Experiment gives MgSnO3 (phase not stated) an optical gap of 3.38 eV (film, direct allowed, spray-deposited from 1:1 Mg:Sn solution, annealed at 500 C, Tauc plot).
Q: What does DD-RSH-CAM give for MgSnO$_3$ [No. 63]?
A: The calculated band gap E$_g$ is 5.03 eV.

Q: What does HSE06 give for Sc$_5$SbTe$_4$ [No. 71]?
A: The average DOS within approximately ±0.2 eV of the Fermi level is 0.526 states/eV per atom.

Q: What does LDA give for RhC$_4$N$_2$H$_4$Br$_2$ [No. 65]?
A: The magnetic moment is 0.00 μB/atom.

Q: What does SevenNet-0 (machine-learned potential) give for Nb$_2$Ta$_4$Mo$_3$ [No. 164] (remark: without LO-TO splitting)?
A: The maximum zone-center phonon frequency (no LO-TO splitting) is 161 cm⁻¹.

Task: estimate the r2SCAN result for Zr$_4$PSe$_5$ [No. 12] (ε$_{biax}$ = +2.4% in the (001) plane).
Answer: largest Se–ligand distance in the first coordination shell 2.864 Å and strain perpendicular to the (001) plane -1.382 %

Q: What does PET-OMat-S+D3(BJ) (machine-learned potential) give for C$_8$H$_9$NSe [No. 2] (ε$_{biax}$ = -0.75% in the (001) plane)?
A: The mean atomic volume is 10.1 Å^3/atom.

Task: estimate the RPA@PBEsol result for V$_2$CrN [No. 194] (remark: doubtful: it includes the strain energy of another functional's geometry).
Answer: ΔE$_f$ -0.48 eV/atom

Q: What does r2SCAN give for Na2LiCu3C6 [R32]?
A: The ΔE$_f$ is 0.24 eV/atom.

Task: estimate the PBEsol result for Li$_3$AcAs$_2$ [No. 164].
Answer: calculated lowest direct bandgap 0.802 eV

Q: What does MACE-MPA-0 (machine-learned potential) give for ZnInGeAs$_3$ [No. 8]?
A: The K$_0$ is 56 GPa.

Q: What does r2SCAN give for CuAgAl$_2$S$_2$Te$_2$ [No. 5] (P1 configuration, 50% heteroatomic pairs)?
A: The energy per atom referenced to the P1-ordered phase with 67% unlike pairs is 20.64 meV atom⁻¹.

Task: estimate the PBEsol result for RbZrBr$_3$ [No. 194].
Answer: mean atomic volume 30.5 Å^3/atom